Computed values

We ran r²SCAN on the (01-3) Fe$_{4}$Al$_{3}$ surface (P1) (remark: on the second side of (01−3), next to Al and Fe) and found that its ΔE‡_diss from N$_{2}$(g) (r²SCAN) is 0.59 eV, its r2SCAN N$_{2}$* dissociation barrier is 1.10 eV, its r2SCAN TS energy for N$_{2}$ dissociation relative to the gas-phase molecule and clean surface is 0.587 eV and its DFT-r2SCAN energy of side-by-side N$_{2}$ dissociation products is -1.09 eV.
When the (001) Ti$_{2}$GaGe$_{3}$ surface (Amm2) is calculated with r²SCAN (remark: on the first side of (001), next to Ge and Ti), the ΔE‡_diss from N$_{2}$(g) (r²SCAN) is 1.37 eV.
When the (111) Nb$_{6}$PdGa surface (Pm-3) is calculated with r²SCAN (remark: on (111), with the saddle 1.97 eV below the gas), the ΔE‡_diss from N$_{2}$(g) (r²SCAN) is 0.00 eV.
We ran r²SCAN on the (110) Co$_{4}$Al$_{3}$Ge surface (Im-3m) (remark: on the CoAl side of (110), next to Al and Co) and found that its ΔE‡_diss from N$_{2}$(g) (r²SCAN) is 1.36 eV, its r2SCAN N$_{2}$* dissociation barrier is 2.07 eV, its r2SCAN TS energy for N$_{2}$ dissociation relative to the gas-phase molecule and clean surface is 1.362 eV and its DFT-r2SCAN energy of side-by-side N$_{2}$ dissociation products is -0.54 eV.